First-principles data

the reaction RuCp2* → Ru(cyclo[CCHCHCHCH])(Cp)* + H* on Ru/Si-terminated CsCl-type RuSi(110) was studied in r2SCAN+rVV10//rev-vdW-DF2 (remark: the same calculation in rev-vdW-DF2 missed its lab check; the barrier may be too low, as DFT didn't follow the whole path), where its barrier height from the adsorbed reactant to the transition state equals 0.37 eV and its saddle-point energy with respect to the gaseous reactant equals -0.37 eV.
Within r2SCAN, an In atom (bonded to 3 O and 1 H; to 5 O without the defect; 1.79 Å from the defect) at an O vacancy holding one H (charge +1; as H on metal; the missing O was bonded to 1 In and 2 Zn; nearest metals In at 1.8 Å, Zn at 2.1 Å, Zn at 2.7 Å, In at 3.6 Å and In at 3.6 Å) in indium zinc oxide (amorphous, 5 In per 1 Zn) (remark: such values missed their lab check, which had only other elements; a learned potential made the glass) is found to have a ¹¹⁵In nuclear quadrupole coupling constant (C_Q) of 222 MHz and an EFG tensor asymmetry of 0.37.
Within ωB97M-V//ωB97X-D3(BJ), gaseous SiClBrI (name: bromochloroiodosilyl radical) is found to have an adiabatic ionisation potential (AIP) of 7.47 eV.
the Os + Au system (two neutral atoms in free space) (state: lowest found, energy reference: free atoms) was studied in scalar-relativistic MP2 (remark: not checked against measurements; lacks spin-orbit coupling, which matters here; less sure, as one determinant describes the pair poorly), where its pair potential V(r) at r = 2 Å equals 1.099 eV.